At the r2SCAN+SOC level, K4NaLi3S2Se2 (Fmm2, no. 42) shows an electron effective mass of 0.32 m₀.

At the DFT-r2SCAN level, BaCd5 (P6/mmm, no. 191) shows a formation energy per atom of -0.28 eV/atom.

At the DFT-HSE06 level, Ti3VO6 (R3, no. 146) (remark: doubtful) shows a net magnetization of 0.10 μB/atom.

At the DFT-r2SCAN level, Hf2TiRh3Ni2B (Amm2, no. 38) shows a volume of 13.6 Å^3/atom.

According to DFT-HSE06, wurtzite-stannite Cu2CdSiSe4 (+1% [100] uniaxial strain) has a d_max from Si to its first coordination shell of 2.297 Å and an average Poisson strain of -0.328 %.

According to DFT-r2SCAN, Li2MgHgF6 (R3) (+3% uniaxial strain along [0001]) (remark: without LO-TO splitting) has a highest phonon wavenumber at q = 0 (without LO–TO splitting) of 448 1/cm.

At the DFT-PBEsol level, SrBa (Pm-3m, no. 221) shows a volume of 55.2 Å^3/atom.

At the SG4 level, SrThI6 (R-3, no. 148) (remark: doubtful) shows a direction-averaged hole mass m_h (harmonic mean) of 2.100 m₀.